At the rev-vdW-DF2 level, a substitutional tantalum impurity at the hafnium site (Ta_Hf) in ordered Hf0.25Zr0.75N (space group Pm-3m, no. 221) (1-in-4 replacement) shows a near-Fermi-level density of states (DOS, window half-width ≈ 0.4 eV) of 0.303 states/eV per atom.

At the PBEsol level, ZnCa2P2 (space group I4/mmm, no. 139) shows a length of lattice vector a of 4.111 Å and a lattice constant c of 14.85 Å.

According to PBE, a neutral Li interstitial in Sn3GeSi2N8 (space group Pm) (28-atom cell, from the pure elements) has a defect formation energy of -0.96 eV.

At the PBE0 level, a neutral silicon monovacancy (V_Si) (site 4 of 5) in ordered Ge0.5Si2.5N4 (space group Pm, no. 6) (28-atom supercell) shows a theoretical largest energy gap near the Fermi level of 2.694 eV, a theoretical gap between the highest occupied and lowest unoccupied levels of 1.979 eV, a net spin magnetisation per cell of 4 μ_B and a largest single-site spin moment (m_max) of 0.631 μ_B.

According to LDA, a substitutional nitrogen impurity at the carbon site (N_C) (next to 1 Si and 3 Ti) in TiSiC2 (space group P3m1, no. 156) (ε_biaxial = -1.5%, strain plane (0001) in the ordered-cell basis, doping level 1/16) (remark: doubtful) has a net spin magnetisation per cell of 0.478 μ_B and a largest single-site spin moment (m_max) of 0.080 μ_B.

At the LDA level, PtCo2Fe3 (110) (space group P4/mmm, no. 123) (d_slab = 5.9 Å) (remark: doubtful: it includes the strain energy of another functional's geometry) shows an E_surf of 3.10 J/m2.

At the RPBE level, wurtzite AlAs (11-20) (d_slab = 8.1 Å) shows an ionization energy of 5.34 eV. When AlAs (F-43m) is measured, the ionisation energy is 6 eV.

According to PBEsol, Zr2HfGeSi2N8 (space group Pm, no. 6) (remark: doubtful: it includes the strain energy of another functional's geometry) has an excess enthalpy over a mechanical mixture of Pm HfGe3Si2N8 and Pm HfZr3Si2N8 of 10.48 meV atom⁻¹.